First-principles data

Fe1 Na1 Nd2 O6 in P21, No. 4; r2SCAN+U; energy of a vacancy of O in a face: 0.67 eV
Sr5V3O13 in P63/m; DFT (r2SCAN); energy of a vacancy of O in a face: 3.64 eV